{"compound": "tetragonal CuFeN6OC5", "space_group": "I4mm", "method": "r2SCAN", "me* (∥ ab) [m0]": 41}
{"compound": "K2MnSe2S", "space_group": "P-1", "method": "r²SCAN+rVV10", "electron effective mass at 6° from [10−1] [m0]": 4.3, "electron effective mass at 13° from [110] [m0]": 10, "electron effective mass at 25° from [1−11] [m0]": 25}
{"compound": "monoclinic Ho4N2S3", "space_group": "C2/m", "method": "r2SCAN", "electron m* (∥ b) [m0]": 0.43, "me* (7° from [100]) [m0]": 2.2, "electron effective mass me* at 7° from the (001) normal [m0]": 6.3}
{"compound": "monoclinic C14H19NO5S", "space_group": "P21", "method": "r²SCAN+rVV10", "electron m* (∥ b) [m0]": 4.8, "electron effective mass me* at 20° from the (001) normal [m0]": 23, "me* (20° from [100]) [m0]": 47}
{"compound": "monoclinic Ba3As2P4O16", "space_group": "C2/c", "method": "r2SCAN", "effective electron mass at 2° to the c direction [m0]": 3.3}
{"compound": "monoclinic CdMg2Cl6", "space_group": "C2/m", "method": "r²SCAN+rVV10", "electron effective mass me* at 6° from the (001) normal [m0]": 0.48, "electron m* (∥ b) [m0]": 0.49, "me* (6° from [100]) [m0]": 0.77}
{"compound": "tetragonal ordered Sr0.75Ca0.25Se", "space_group": "P4/mmm", "method": "r²SCAN+rVV10", "me* (∥ ab) [m0]": 0.39, "c-axis electron effective mass [m0]": 0.42}
{"compound": "rhombohedral HoDy3Li4Te8", "space_group": "R-3m", "method": "r²SCAN+rVV10", "me* (∥ ab) [m0]": 0.36, "c-axis electron effective mass [m0]": 0.49}
{"compound": "trigonal CrAgRb2Cl6", "space_group": "P-3m1", "method": "r²SCAN+U+rVV10", "me* (∥ ab) [m0]": 2.4}
{"compound": "SbSCl9", "space_group": "C2/m", "method": "r²SCAN+rVV10", "electron m* (∥ b) [m0]": 0.61, "effective electron mass at 2° to the c direction [m0]": 0.80, "electron effective mass m* along a direction tilted 2° from the reciprocal axis a* [m0]": 1.2}
{"compound": "triclinic CuCsIBr6", "space_group": "P1", "method": "r²SCAN+rVV10", "electron effective mass me* at 10° from the (001) normal [m0]": 16, "electron effective mass at 11° from [110] [m0]": 31}
{"compound": "CaLaAl3O7", "space_group": "Cmm2", "method": "r2SCAN", "electron effective mass along [100] [m0]": 0.53, "c-axis electron effective mass [m0]": 0.56, "electron m* (∥ b) [m0]": 0.56}
{"compound": "monoclinic In3Tl2KBr6", "space_group": "C2/m", "method": "r²SCAN+rVV10", "c-axis electron effective mass [m0]": 0.40, "effective mass of electrons normal to the (100) plane [m0]": 0.50, "electron m* (∥ b) [m0]": 0.60}
{"compound": "BaFeMo2O8", "space_group": "C2/m", "method": "r²SCAN+U", "electron effective mass along [100] [m0]": 1.3, "electron m* (∥ b) [m0]": 1.7, "c-axis electron effective mass [m0]": 12}
{"compound": "triclinic C3H10BaNO9P3", "space_group": "P-1", "method": "r²SCAN+rVV10", "effective mass of electrons at an angle of 12° to the crystallographic b axis [m0]": 1.8, "electron effective mass at 25° from [10−1] [m0]": 3.8, "electron effective mass at 20° from [101] [m0]": 4.1}
{"compound": "Cu3Mn(SeO3)4", "space_group": "P-1", "method": "r²SCAN+U", "c-axis electron effective mass [m0]": 1.5, "electron effective mass at 17° from [110] [m0]": 7.5, "electron effective mass at 10° from [1−10] [m0]": 18}
{"compound": "Ba3SrBr8", "space_group": "I4/mmm", "method": "r²SCAN+rVV10", "me* (∥ ab) [m0]": 0.68, "c-axis electron effective mass [m0]": 0.77}
{"compound": "monoclinic Mo2MnSe4S2", "space_group": "Cc", "method": "r²SCAN+rVV10", "electron m* (∥ b) [m0]": 2.2, "c-axis electron effective mass [m0]": 2.6, "effective mass of electrons normal to the (100) plane [m0]": 11}
{"compound": "BiAlSCl4", "space_group": "I-4", "method": "r²SCAN+rVV10", "me* (∥ ab) [m0]": 2.2, "c-axis electron effective mass [m0]": 15}
{"compound": "Sr2FeNpO6", "space_group": "P21/c", "method": "r²SCAN+U", "electron effective mass m* along a direction tilted 13° from the reciprocal axis a* [m0]": 6.1, "electron m* (∥ b) [m0]": 9.9, "effective electron mass at 13° to the c direction [m0]": 11}
{"compound": "trigonal PdTlIO6", "space_group": "P312", "method": "r2SCAN", "me* (∥ ab) [m0]": 1.2, "c-axis electron effective mass [m0]": 2.7}
{"compound": "C6H4O2N2", "space_group": "P-1", "method": "r²SCAN+rVV10", "electron effective mass at 16° from [111] [m0]": 2.1, "electron effective mass at 8° from [10−1] [m0]": 3.8, "effective mass of electrons at an angle of 8° to the crystallographic b axis [m0]": 5.5}
{"compound": "RaCoO2Cl", "space_group": "Cmcm", "method": "r²SCAN+U", "c-axis electron effective mass [m0]": 0.81, "electron effective mass along [100] [m0]": 3.7}
{"compound": "Tl3TbAs2O6", "space_group": "P-3m1", "method": "r2SCAN", "me* (∥ ab) [m0]": 2.3, "c-axis electron effective mass [m0]": 3.4}